GaKSTe (space group R3m, #160) / revPBE+D3(BJ) (remark: doubtful) / harmonic average of the effective mass of holes over crystal directions 1.102 m_e
TiZrS2Se2 (space group P3m1, #156), ε_biax = -4.5% in the (0001) plane, all other strains zero / optB88-vdW / E_strained − E_unstrained 44.80 meV atom⁻¹ / mean in-plane normal stress in the tension-positive convention -7.649 GPa